Relaxed structures from a DFT study of Cu(CF2C(O)CHC(CF3)O)(cod) adsorbed on Al/Cu-terminated η2-CuAl(001) (axes b < c < a)

They can include metastable forms and reference structures, such as a clean host or a free molecule. Learned potentials proposed many of the starting structures, and made any amorphous part.

A slab (Al72C13Cu67F5H13O2), relaxed in rev-vdW-DF2 with the first 96 atoms held:
172
Lattice="12.7364 0 0 -3.9308 11.6078 0 0 0 30" pbc="T T F"
Al 2.988 1.012 6
Al 9.356 1.012 6
Cu 0.957 2.48 6.026
Cu 7.325 2.48 6.026
Al 1.677 4.881 6
Al 8.045 4.881 6
Cu -0.354 6.35 6.026
Cu 6.015 6.35 6.026
Al 0.367 8.75 6
Al 6.735 8.75 6
Cu -1.664 10.219 6.026
Cu 4.704 10.219 6.026
Al 0.236 0.08 6.053
Al 6.604 0.08 6.053
Al -1.074 3.949 6.053
Al 5.294 3.949 6.053
Al -2.385 7.819 6.053
Al 3.984 7.819 6.053
Cu 3.058 3.192 7.314
Cu 9.426 3.192 7.314
Cu 1.748 7.061 7.314
Cu 8.116 7.061 7.314
Cu 0.438 10.931 7.314
Cu 6.806 10.931 7.314
Cu 5.284 1.789 7.399
Cu 11.652 1.789 7.399
Cu 3.973 5.659 7.399
Cu 10.341 5.659 7.399
Cu 2.663 9.528 7.399
Cu 9.031 9.528 7.399
Al 0.909 2.464 8.638
Al 7.277 2.464 8.638
Al -0.401 6.334 8.638
Al 5.967 6.334 8.638
Al -1.711 10.203 8.638
Al 4.657 10.203 8.638
Al 3.487 1.181 8.86
Al 9.855 1.181 8.86
Al 2.177 5.05 8.86
Al 8.545 5.05 8.86
Al 0.866 8.919 8.86
Al 7.235 8.919 8.86
Al 4.754 3.767 9.083
Al 11.123 3.767 9.083
Al 3.444 7.636 9.083
Al 9.812 7.636 9.083
Al 2.134 11.505 9.083
Al 8.502 11.505 9.083
Cu 1.69 0.572 10.321
Cu 8.059 0.572 10.321
Cu 0.38 4.442 10.321
Cu 6.748 4.442 10.321
Cu -0.93 8.311 10.321
Cu 5.438 8.311 10.321
Cu 2.605 3.039 10.406
Cu 8.974 3.039 10.406
Cu 1.295 6.908 10.406
Cu 7.663 6.908 10.406
Cu -0.015 10.777 10.406
Cu 6.353 10.777 10.406
Al 3.986 1.35 11.72
Al 10.354 1.35 11.72
Al 0.37 2.282 11.668
Al 6.738 2.282 11.668
Cu 4.707 3.75 11.694
Cu 11.075 3.75 11.694
Al 2.676 5.219 11.72
Al 9.044 5.219 11.72
Al -0.941 6.151 11.668
Al 5.427 6.151 11.668
Cu 3.397 7.62 11.694
Cu 9.765 7.62 11.694
Al 1.366 9.088 11.72
Al 7.734 9.088 11.72
Al -2.251 10.02 11.668
Al 4.117 10.02 11.668
Cu 2.086 11.489 11.694
Cu 8.455 11.489 11.694
Cu 1.75 0.593 12.982
Cu 8.119 0.593 12.982
Cu 0.44 4.462 12.982
Cu 6.808 4.462 12.982
Cu -0.87 8.331 12.982
Cu 5.498 8.331 12.982
Cu 2.666 3.059 13.067
Cu 9.034 3.059 13.067
Cu 1.355 6.928 13.067
Cu 7.723 6.928 13.067
Cu 0.045 10.798 13.067
Cu 6.413 10.798 13.067
Al 4.659 3.734 14.305
Al 11.028 3.734 14.305
Al 3.349 7.604 14.305
Al 9.717 7.604 14.305
Al 2.039 11.473 14.305
Al 8.407 11.473 14.305
Al 7.231 2.456 14.55
Al 5.908 6.317 14.547
Al -1.775 10.169 14.531
Al 4.605 10.176 14.538
Al 0.898 2.484 14.61
Al -0.464 6.284 14.558
Al 3.465 1.17 14.711
Al 9.814 1.151 14.728
Al 0.83 8.886 14.739
Al 7.198 8.901 14.733
Al 2.09 5.046 14.808
Al 8.496 5.041 14.784
Cu 1.264 0.41 16.037
Cu 11.805 1.824 16.025
Cu 5.454 1.853 16.06
Cu 4.119 5.689 16.075
Cu 10.482 5.779 16.13
Cu -1.375 8.17 16.105
Cu 2.84 9.553 16.062
Cu 9.179 9.608 16.054
Cu 7.572 0.41 16.162
Cu -0.089 4.218 16.248
Cu 6.294 4.324 16.178
Cu 4.981 8.143 16.166
Al 3.928 3.468 17.106
Al 10.374 3.526 17.138
Al 1.346 11.204 17.095
Cu 3.344 1.11 17.183
Cu 9.676 1.158 17.193
Al 2.675 7.317 17.155
Cu 0.739 8.819 17.225
Cu 7.112 8.949 17.21
Al 7.702 2.648 17.313
Cu 8.428 5.063 17.313
Al -0.01 6.453 17.34
Al 6.53 6.569 17.268
Al 5.153 10.383 17.258
Cu 1.976 4.883 17.352
Al -1.309 10.313 17.367
Al 7.878 11.376 17.473
Al 9.278 7.564 17.611
Al 1.15 2.335 17.675
O -1.762 10.309 19.117
O 0.863 1.328 19.227
C 12.464 0.454 19.376
H 5.154 1.2 19.568
C 9.675 8.32 19.554
C -2.96 9.823 19.577
Cu 2.685 0.588 19.803
C 8.725 10.649 19.809
F 11.222 2.445 19.86
H 3.597 2.897 19.919
F -1.905 7.765 20.126
H 7.823 10.181 20.212
C 11.487 1.173 20.283
F 10.293 0.527 20.387
F 8.619 7.925 20.381
C 4.584 1.115 20.501
C 3.65 2.129 20.703
H 0.554 9.819 20.969
H 2.241 11.474 21.168
C 5.182 0.18 21.535
F 11.955 1.315 21.564
H 1.929 2.884 21.691
H -1.644 9.822 21.751
C 0.433 10.511 21.82
C 2.934 2.522 21.97
C -1.044 10.691 22.034
H 3.455 3.398 22.4
C 2.217 0.143 22.525
H 5.369 0.734 22.465
H 1.127 0.063 22.567
H 0.876 9.989 22.689
C 2.801 1.428 23.047
H 3.772 1.249 23.525
H 2.139 1.818 23.836

A slab (Al72C13Cu67F5H13O2), relaxed in rev-vdW-DF2 with the first 96 atoms held:
172
Lattice="12.7364 0 0 -3.9308 11.6078 0 0 0 30" pbc="T T F"
Al 2.988 1.012 6
Al 9.356 1.012 6
Cu 0.957 2.48 6.026
Cu 7.325 2.48 6.026
Al 1.677 4.881 6
Al 8.045 4.881 6
Cu -0.354 6.35 6.026
Cu 6.015 6.35 6.026
Al 0.367 8.75 6
Al 6.735 8.75 6
Cu -1.664 10.219 6.026
Cu 4.704 10.219 6.026
Al 0.236 0.08 6.053
Al 6.604 0.08 6.053
Al -1.074 3.949 6.053
Al 5.294 3.949 6.053
Al -2.385 7.819 6.053
Al 3.984 7.819 6.053
Cu 3.058 3.192 7.314
Cu 9.426 3.192 7.314
Cu 1.748 7.061 7.314
Cu 8.116 7.061 7.314
Cu 0.438 10.931 7.314
Cu 6.806 10.931 7.314
Cu 5.284 1.789 7.399
Cu 11.652 1.789 7.399
Cu 3.973 5.659 7.399
Cu 10.341 5.659 7.399
Cu 2.663 9.528 7.399
Cu 9.031 9.528 7.399
Al 0.909 2.464 8.638
Al 7.277 2.464 8.638
Al -0.401 6.334 8.638
Al 5.967 6.334 8.638
Al -1.711 10.203 8.638
Al 4.657 10.203 8.638
Al 3.487 1.181 8.86
Al 9.855 1.181 8.86
Al 2.177 5.05 8.86
Al 8.545 5.05 8.86
Al 0.866 8.919 8.86
Al 7.235 8.919 8.86
Al 4.754 3.767 9.083
Al 11.123 3.767 9.083
Al 3.444 7.636 9.083
Al 9.812 7.636 9.083
Al 2.134 11.505 9.083
Al 8.502 11.505 9.083
Cu 1.69 0.572 10.321
Cu 8.059 0.572 10.321
Cu 0.38 4.442 10.321
Cu 6.748 4.442 10.321
Cu -0.93 8.311 10.321
Cu 5.438 8.311 10.321
Cu 2.605 3.039 10.406
Cu 8.974 3.039 10.406
Cu 1.295 6.908 10.406
Cu 7.663 6.908 10.406
Cu -0.015 10.777 10.406
Cu 6.353 10.777 10.406
Al 3.986 1.35 11.72
Al 10.354 1.35 11.72
Al 0.37 2.282 11.668
Al 6.738 2.282 11.668
Cu 4.707 3.75 11.694
Cu 11.075 3.75 11.694
Al 2.676 5.219 11.72
Al 9.044 5.219 11.72
Al -0.941 6.151 11.668
Al 5.427 6.151 11.668
Cu 3.397 7.62 11.694
Cu 9.765 7.62 11.694
Al 1.366 9.088 11.72
Al 7.734 9.088 11.72
Al -2.251 10.02 11.668
Al 4.117 10.02 11.668
Cu 2.086 11.489 11.694
Cu 8.455 11.489 11.694
Cu 1.75 0.593 12.982
Cu 8.119 0.593 12.982
Cu 0.44 4.462 12.982
Cu 6.808 4.462 12.982
Cu -0.87 8.331 12.982
Cu 5.498 8.331 12.982
Cu 2.666 3.059 13.067
Cu 9.034 3.059 13.067
Cu 1.355 6.928 13.067
Cu 7.723 6.928 13.067
Cu 0.045 10.798 13.067
Cu 6.413 10.798 13.067
Al 4.659 3.734 14.305
Al 11.028 3.734 14.305
Al 3.349 7.604 14.305
Al 9.717 7.604 14.305
Al 2.039 11.473 14.305
Al 8.407 11.473 14.305
Al 0.854 2.441 14.542
Al 7.213 2.443 14.533
Al -0.457 6.313 14.535
Al -1.773 10.181 14.544
Al 4.599 10.163 14.549
Al 5.936 6.335 14.601
Al 9.801 1.18 14.749
Al 8.51 5.01 14.742
Al 3.424 1.159 14.779
Al 2.128 5.032 14.762
Al 0.814 8.902 14.75
Al 7.17 8.929 14.758
Cu 5.439 1.845 16.074
Cu 11.817 1.832 16.072
Cu 4.114 5.741 16.085
Cu 10.51 5.706 16.062
Cu 2.821 9.543 16.071
Cu 9.179 9.586 16.077
Cu 1.222 0.413 16.181
Cu 7.593 0.415 16.153
Cu -0.075 4.283 16.151
Cu 6.285 4.301 16.155
Cu -1.409 8.146 16.17
Cu 4.978 8.119 16.209
Al 9.029 7.348 17.131
Al 4.013 3.532 17.164
Al 10.387 3.512 17.156
Cu 8.407 4.986 17.237
Cu 0.71 8.876 17.238
Al 1.402 11.243 17.158
Al 7.765 11.252 17.239
Cu 3.343 1.135 17.297
Cu 9.711 1.139 17.255
Al 1.347 2.619 17.309
Al 7.715 2.618 17.281
Cu 2.033 5.006 17.269
Al 0.092 6.498 17.262
Cu 7.101 8.841 17.255
Al -1.272 10.349 17.297
Al 5.111 10.37 17.27
Al 6.35 6.389 17.546
Al 2.786 7.431 17.481
Cu 5.32 8.57 18.934
O 3.306 7.716 19.209
O 5.849 6.439 19.295
H 9.227 0.354 19.626
H -3.265 10.469 19.593
H 8.087 8.428 19.836
H 12.383 0.903 19.924
F 6.249 3.541 19.981
C 5.225 5.692 20.22
C 3.017 6.865 20.235
C 8.56 10.457 20.206
C 11.896 0.041 20.397
H 3.909 9.982 20.48
F 0.927 7.933 20.59
C 3.958 5.859 20.673
C 8.228 9.091 20.715
C 4.979 10.125 20.687
C 5.39 11.566 20.66
C 6.101 4.614 20.825
C 1.834 7.009 20.883
F 7.353 5.076 21.076
C 5.643 9.016 21.131
C 10.684 0.371 21.234
H 8.534 0.499 21.221
H 9.137 8.7 21.21
H 5.018 8.132 21.3
H 10.654 1.465 21.354
H 3.628 5.206 21.479
C 7.049 8.882 21.679
F 1.435 6.251 21.903
F 5.61 4.119 21.985
H 7.141 7.853 22.059
H 6.861 11.573 22.251
H 7.17 9.535 22.558

A slab (Al72C13Cu67F5H13O2), relaxed in rev-vdW-DF2 with the first 96 atoms held:
172
Lattice="12.7364 0 0 -3.9308 11.6078 0 0 0 30" pbc="T T F"
Al 2.988 1.012 6
Al 9.356 1.012 6
Cu 0.957 2.48 6.026
Cu 7.325 2.48 6.026
Al 1.677 4.881 6
Al 8.045 4.881 6
Cu -0.354 6.35 6.026
Cu 6.015 6.35 6.026
Al 0.367 8.75 6
Al 6.735 8.75 6
Cu -1.664 10.219 6.026
Cu 4.704 10.219 6.026
Al 0.236 0.08 6.053
Al 6.604 0.08 6.053
Al -1.074 3.949 6.053
Al 5.294 3.949 6.053
Al -2.385 7.819 6.053
Al 3.984 7.819 6.053
Cu 3.058 3.192 7.314
Cu 9.426 3.192 7.314
Cu 1.748 7.061 7.314
Cu 8.116 7.061 7.314
Cu 0.438 10.931 7.314
Cu 6.806 10.931 7.314
Cu 5.284 1.789 7.399
Cu 11.652 1.789 7.399
Cu 3.973 5.659 7.399
Cu 10.341 5.659 7.399
Cu 2.663 9.528 7.399
Cu 9.031 9.528 7.399
Al 0.909 2.464 8.638
Al 7.277 2.464 8.638
Al -0.401 6.334 8.638
Al 5.967 6.334 8.638
Al -1.711 10.203 8.638
Al 4.657 10.203 8.638
Al 3.487 1.181 8.86
Al 9.855 1.181 8.86
Al 2.177 5.05 8.86
Al 8.545 5.05 8.86
Al 0.866 8.919 8.86
Al 7.235 8.919 8.86
Al 4.754 3.767 9.083
Al 11.123 3.767 9.083
Al 3.444 7.636 9.083
Al 9.812 7.636 9.083
Al 2.134 11.505 9.083
Al 8.502 11.505 9.083
Cu 1.69 0.572 10.321
Cu 8.059 0.572 10.321
Cu 0.38 4.442 10.321
Cu 6.748 4.442 10.321
Cu -0.93 8.311 10.321
Cu 5.438 8.311 10.321
Cu 2.605 3.039 10.406
Cu 8.974 3.039 10.406
Cu 1.295 6.908 10.406
Cu 7.663 6.908 10.406
Cu -0.015 10.777 10.406
Cu 6.353 10.777 10.406
Al 3.986 1.35 11.72
Al 10.354 1.35 11.72
Al 0.37 2.282 11.668
Al 6.738 2.282 11.668
Cu 4.707 3.75 11.694
Cu 11.075 3.75 11.694
Al 2.676 5.219 11.72
Al 9.044 5.219 11.72
Al -0.941 6.151 11.668
Al 5.427 6.151 11.668
Cu 3.397 7.62 11.694
Cu 9.765 7.62 11.694
Al 1.366 9.088 11.72
Al 7.734 9.088 11.72
Al -2.251 10.02 11.668
Al 4.117 10.02 11.668
Cu 2.086 11.489 11.694
Cu 8.455 11.489 11.694
Cu 1.75 0.593 12.982
Cu 8.119 0.593 12.982
Cu 0.44 4.462 12.982
Cu 6.808 4.462 12.982
Cu -0.87 8.331 12.982
Cu 5.498 8.331 12.982
Cu 2.666 3.059 13.067
Cu 9.034 3.059 13.067
Cu 1.355 6.928 13.067
Cu 7.723 6.928 13.067
Cu 0.045 10.798 13.067
Cu 6.413 10.798 13.067
Al 4.659 3.734 14.305
Al 11.028 3.734 14.305
Al 3.349 7.604 14.305
Al 9.717 7.604 14.305
Al 2.039 11.473 14.305
Al 8.407 11.473 14.305
Al 0.846 2.443 14.54
Al 7.205 2.439 14.527
Al -1.788 10.174 14.539
Al -0.464 6.313 14.554
Al 5.941 6.29 14.55
Al 4.63 10.223 14.573
Al 7.228 8.906 14.729
Al 3.421 1.157 14.774
Al 9.786 1.202 14.771
Al 2.129 5.031 14.775
Al 8.51 5.012 14.757
Al 0.807 8.901 14.758
Cu 5.026 8.165 15.96
Cu 2.83 9.564 16.043
Cu 5.434 1.839 16.064
Cu 11.807 1.844 16.074
Cu 10.49 5.746 16.109
Cu 4.142 5.754 16.093
Cu 9.21 9.539 16.101
Cu 1.22 0.411 16.183
Cu 7.588 0.402 16.172
Cu -0.07 4.303 16.174
Cu 6.277 4.292 16.16
Cu -1.386 8.146 16.185
Al 10.351 3.511 17.124
Al 7.685 11.209 17.098
Al 4.018 3.531 17.161
Cu 8.374 5.027 17.25
Cu 7.064 8.837 17.189
Al 1.394 11.244 17.162
Cu 3.337 1.131 17.292
Cu 9.689 1.093 17.293
Al 1.36 2.636 17.301
Al 7.717 2.61 17.257
Cu 2.061 5.056 17.296
Al 0.091 6.509 17.31
Cu 0.758 8.864 17.265
Al -1.276 10.336 17.314
Al 6.346 6.465 17.434
Al 2.894 7.476 17.404
Al 9.144 7.4 17.495
Al 4.946 10.293 17.479
F 3.838 7.937 19.005
C 6.316 8.337 19.101
O 6.203 6.901 19.222
C 4.974 9.091 19.162
O 9.141 7.492 19.363
H 7.258 3.467 19.796
Cu 7.846 5.885 19.835
C 7.35 8.998 19.91
H 9.494 4.056 20.025
C 8.634 8.573 20.029
F -2.105 9.879 20.031
F 4.663 9.512 20.423
H 7.076 9.918 20.432
C 7.49 4.051 20.697
C 8.83 4.416 20.824
C -3.079 9.305 20.834
H 5.054 5.577 21.191
H 5.648 3.281 21.425
F 9.134 10.309 21.573
H 10.285 5.689 21.712
F -2.394 8.485 21.679
C 6.412 3.998 21.764
C 9.57 4.915 22.04
C 5.695 5.33 22.055
H 6.072 7.485 22.085
C 6.558 6.531 22.319
H 10.193 4.081 22.417
H 6.828 3.575 22.689
C 7.814 6.598 22.791
H 5.002 5.18 22.904
H 8.252 7.596 22.881
C 8.716 5.466 23.199
H 8.149 4.651 23.666
H 9.411 5.833 23.971

A slab (Al72C13Cu67F5H13O2), relaxed in rev-vdW-DF2 with the first 96 atoms held:
172
Lattice="12.7364 0 0 -3.9308 11.6078 0 0 0 30" pbc="T T F"
Al 2.988 1.012 6
Al 9.356 1.012 6
Cu 0.957 2.48 6.026
Cu 7.325 2.48 6.026
Al 1.677 4.881 6
Al 8.045 4.881 6
Cu -0.354 6.35 6.026
Cu 6.015 6.35 6.026
Al 0.367 8.75 6
Al 6.735 8.75 6
Cu -1.664 10.219 6.026
Cu 4.704 10.219 6.026
Al 0.236 0.08 6.053
Al 6.604 0.08 6.053
Al -1.074 3.949 6.053
Al 5.294 3.949 6.053
Al -2.385 7.819 6.053
Al 3.984 7.819 6.053
Cu 3.058 3.192 7.314
Cu 9.426 3.192 7.314
Cu 1.748 7.061 7.314
Cu 8.116 7.061 7.314
Cu 0.438 10.931 7.314
Cu 6.806 10.931 7.314
Cu 5.284 1.789 7.399
Cu 11.652 1.789 7.399
Cu 3.973 5.659 7.399
Cu 10.341 5.659 7.399
Cu 2.663 9.528 7.399
Cu 9.031 9.528 7.399
Al 0.909 2.464 8.638
Al 7.277 2.464 8.638
Al -0.401 6.334 8.638
Al 5.967 6.334 8.638
Al -1.711 10.203 8.638
Al 4.657 10.203 8.638
Al 3.487 1.181 8.86
Al 9.855 1.181 8.86
Al 2.177 5.05 8.86
Al 8.545 5.05 8.86
Al 0.866 8.919 8.86
Al 7.235 8.919 8.86
Al 4.754 3.767 9.083
Al 11.123 3.767 9.083
Al 3.444 7.636 9.083
Al 9.812 7.636 9.083
Al 2.134 11.505 9.083
Al 8.502 11.505 9.083
Cu 1.69 0.572 10.321
Cu 8.059 0.572 10.321
Cu 0.38 4.442 10.321
Cu 6.748 4.442 10.321
Cu -0.93 8.311 10.321
Cu 5.438 8.311 10.321
Cu 2.605 3.039 10.406
Cu 8.974 3.039 10.406
Cu 1.295 6.908 10.406
Cu 7.663 6.908 10.406
Cu -0.015 10.777 10.406
Cu 6.353 10.777 10.406
Al 3.986 1.35 11.72
Al 10.354 1.35 11.72
Al 0.37 2.282 11.668
Al 6.738 2.282 11.668
Cu 4.707 3.75 11.694
Cu 11.075 3.75 11.694
Al 2.676 5.219 11.72
Al 9.044 5.219 11.72
Al -0.941 6.151 11.668
Al 5.427 6.151 11.668
Cu 3.397 7.62 11.694
Cu 9.765 7.62 11.694
Al 1.366 9.088 11.72
Al 7.734 9.088 11.72
Al -2.251 10.02 11.668
Al 4.117 10.02 11.668
Cu 2.086 11.489 11.694
Cu 8.455 11.489 11.694
Cu 1.75 0.593 12.982
Cu 8.119 0.593 12.982
Cu 0.44 4.462 12.982
Cu 6.808 4.462 12.982
Cu -0.87 8.331 12.982
Cu 5.498 8.331 12.982
Cu 2.666 3.059 13.067
Cu 9.034 3.059 13.067
Cu 1.355 6.928 13.067
Cu 7.723 6.928 13.067
Cu 0.045 10.798 13.067
Cu 6.413 10.798 13.067
Al 4.659 3.734 14.305
Al 11.028 3.734 14.305
Al 3.349 7.604 14.305
Al 9.717 7.604 14.305
Al 2.039 11.473 14.305
Al 8.407 11.473 14.305
Al 7.217 2.442 14.527
Al 5.907 6.312 14.545
Al -1.776 10.182 14.534
Al 4.602 10.18 14.54
Al 0.875 2.465 14.598
Al -0.458 6.293 14.551
Al 3.454 1.141 14.74
Al 8.494 5.033 14.748
Al 0.813 8.919 14.748
Al 9.807 1.161 14.759
Al 2.113 5.06 14.756
Al 7.171 8.899 14.781
Cu 5.456 1.837 16.061
Cu 11.792 1.874 16.083
Cu 4.122 5.72 16.076
Cu 10.501 5.673 16.075
Cu -1.394 8.151 16.149
Cu 2.829 9.569 16.07
Cu 9.185 9.584 16.073
Cu 1.228 0.43 16.161
Cu 7.607 0.414 16.152
Cu -0.084 4.252 16.211
Cu 6.271 4.278 16.172
Cu 4.972 8.154 16.183
Al 3.973 3.481 17.128
Cu 3.353 1.115 17.23
Al 7.785 2.632 17.243
Cu 8.392 5.011 17.234
Al 2.708 7.384 17.243
Al 9.083 7.376 17.159
Al 1.402 11.249 17.153
Al 7.78 11.278 17.186
Cu 9.721 1.137 17.266
Cu 2.042 4.976 17.25
Al 0.05 6.5 17.278
Al 6.41 6.482 17.297
Cu 0.722 8.876 17.253
Cu 7.095 8.877 17.302
Al -1.274 10.352 17.278
Al 5.104 10.361 17.304
Al 1.298 2.53 17.526
Al 10.466 3.564 17.492
Cu 0.268 4.703 18.953
O 10.934 3.837 19.25
O 0.774 2.586 19.261
H 4.411 6.676 19.585
H 0.215 8.088 19.614
H 3.039 4.617 19.798
H 3.359 8.7 19.93
C 0.16 1.698 20.089
F 2.128 0.37 20.243
C 3.495 6.645 20.192
C 10.743 2.958 20.253
F 8.377 3.329 20.352
C 2.884 7.826 20.393
C 0.854 0.618 20.529
H -1.161 6.099 20.513
C 11.576 1.955 20.622
C 3.179 5.269 20.686
C -0.088 6.252 20.688
C 0.309 7.697 20.65
C 9.52 3.273 21.09
C 0.594 5.151 21.13
H 4.097 4.883 21.168
C 1.665 8.129 21.229
H -0.486 8.231 21.206
H -0.024 4.267 21.324
H 1.616 9.221 21.358
F -3.569 11.302 21.355
H 11.263 1.328 21.455
F 9.651 4.502 21.674
C 2.01 5.032 21.656
H 2.122 4 22.021
F 9.308 2.378 22.083
H 1.777 7.716 22.243
H 2.131 5.673 22.543

A slab (Al72C13Cu67F5H13O2), relaxed in rev-vdW-DF2 with the first 96 atoms held:
172
Lattice="12.7364 0 0 -3.9308 11.6078 0 0 0 30" pbc="T T F"
Al 2.988 1.012 6
Al 9.356 1.012 6
Cu 0.957 2.48 6.026
Cu 7.325 2.48 6.026
Al 1.677 4.881 6
Al 8.045 4.881 6
Cu -0.354 6.35 6.026
Cu 6.015 6.35 6.026
Al 0.367 8.75 6
Al 6.735 8.75 6
Cu -1.664 10.219 6.026
Cu 4.704 10.219 6.026
Al 0.236 0.08 6.053
Al 6.604 0.08 6.053
Al -1.074 3.949 6.053
Al 5.294 3.949 6.053
Al -2.385 7.819 6.053
Al 3.984 7.819 6.053
Cu 3.058 3.192 7.314
Cu 9.426 3.192 7.314
Cu 1.748 7.061 7.314
Cu 8.116 7.061 7.314
Cu 0.438 10.931 7.314
Cu 6.806 10.931 7.314
Cu 5.284 1.789 7.399
Cu 11.652 1.789 7.399
Cu 3.973 5.659 7.399
Cu 10.341 5.659 7.399
Cu 2.663 9.528 7.399
Cu 9.031 9.528 7.399
Al 0.909 2.464 8.638
Al 7.277 2.464 8.638
Al -0.401 6.334 8.638
Al 5.967 6.334 8.638
Al -1.711 10.203 8.638
Al 4.657 10.203 8.638
Al 3.487 1.181 8.86
Al 9.855 1.181 8.86
Al 2.177 5.05 8.86
Al 8.545 5.05 8.86
Al 0.866 8.919 8.86
Al 7.235 8.919 8.86
Al 4.754 3.767 9.083
Al 11.123 3.767 9.083
Al 3.444 7.636 9.083
Al 9.812 7.636 9.083
Al 2.134 11.505 9.083
Al 8.502 11.505 9.083
Cu 1.69 0.572 10.321
Cu 8.059 0.572 10.321
Cu 0.38 4.442 10.321
Cu 6.748 4.442 10.321
Cu -0.93 8.311 10.321
Cu 5.438 8.311 10.321
Cu 2.605 3.039 10.406
Cu 8.974 3.039 10.406
Cu 1.295 6.908 10.406
Cu 7.663 6.908 10.406
Cu -0.015 10.777 10.406
Cu 6.353 10.777 10.406
Al 3.986 1.35 11.72
Al 10.354 1.35 11.72
Al 0.37 2.282 11.668
Al 6.738 2.282 11.668
Cu 4.707 3.75 11.694
Cu 11.075 3.75 11.694
Al 2.676 5.219 11.72
Al 9.044 5.219 11.72
Al -0.941 6.151 11.668
Al 5.427 6.151 11.668
Cu 3.397 7.62 11.694
Cu 9.765 7.62 11.694
Al 1.366 9.088 11.72
Al 7.734 9.088 11.72
Al -2.251 10.02 11.668
Al 4.117 10.02 11.668
Cu 2.086 11.489 11.694
Cu 8.455 11.489 11.694
Cu 1.75 0.593 12.982
Cu 8.119 0.593 12.982
Cu 0.44 4.462 12.982
Cu 6.808 4.462 12.982
Cu -0.87 8.331 12.982
Cu 5.498 8.331 12.982
Cu 2.666 3.059 13.067
Cu 9.034 3.059 13.067
Cu 1.355 6.928 13.067
Cu 7.723 6.928 13.067
Cu 0.045 10.798 13.067
Cu 6.413 10.798 13.067
Al 4.659 3.734 14.305
Al 11.028 3.734 14.305
Al 3.349 7.604 14.305
Al 9.717 7.604 14.305
Al 2.039 11.473 14.305
Al 8.407 11.473 14.305
Al 0.857 2.446 14.541
Al 7.214 2.439 14.532
Al -0.463 6.316 14.536
Al 5.897 6.329 14.55
Al -1.773 10.178 14.543
Al 4.632 10.181 14.601
Al 9.802 1.189 14.741
Al 2.126 5.037 14.747
Al 3.426 1.156 14.777
Al 8.502 5.019 14.752
Al 0.811 8.903 14.768
Al 7.19 8.874 14.758
Cu 5.441 1.838 16.074
Cu 11.812 1.847 16.055
Cu 4.11 5.74 16.069
Cu 10.502 5.723 16.077
Cu 2.824 9.545 16.087
Cu 9.184 9.574 16.077
Cu 1.221 0.409 16.175
Cu 7.604 0.399 16.157
Cu -0.083 4.287 16.152
Cu 6.285 4.281 16.153
Cu -1.402 8.15 16.174
Cu 4.956 8.181 16.21
Al 7.702 11.251 17.128
Cu 9.705 1.143 17.236
Al 4.013 3.525 17.156
Al 10.384 3.517 17.156
Cu 2.031 4.983 17.238
Al 9.079 7.388 17.24
Al 1.404 11.239 17.166
Cu 3.342 1.13 17.294
Al 1.337 2.606 17.309
Al 7.718 2.605 17.28
Cu 8.407 4.994 17.259
Al 0.096 6.498 17.259
Al 6.433 6.474 17.269
Cu 0.724 8.864 17.272
Cu 7.083 8.895 17.255
Al -1.263 10.351 17.297
Al 2.799 7.393 17.479
Al 4.994 10.387 17.548
Cu 5.499 8.027 18.933
O 3.377 7.479 19.211
O 4.627 10.039 19.297
H 7.585 5.336 19.623
H -2.804 9.097 19.596
H 7.582 9.84 19.842
H 10.403 6.863 19.927
F 7.128 0.982 19.989
C 2.618 7.989 20.224
C 9.211 8.539 20.21
C 3.676 10.255 20.22
C 9.485 7.236 20.398
H 5.268 6.028 20.47
F 1.571 5.885 20.561
C 7.412 5.703 20.657
C 6.195 6.579 20.682
C 2.763 9.357 20.666
C 8.102 9.403 20.721
C 7.654 0.033 20.83
C 1.741 7.168 20.855
F 8.93 0.417 21.088
C 6.027 7.859 21.128
H 7.129 4.79 21.216
C 8.738 6.223 21.233
H 8.574 10.271 21.219
H 4.987 8.165 21.295
H 9.392 5.345 21.351
H 2.101 9.678 21.469
C 7.046 8.833 21.681
F 0.944 7.54 21.857
F 6.958 0.128 21.988
H 6.482 9.697 22.064
H 8.571 6.607 22.25
H 7.545 8.393 22.559
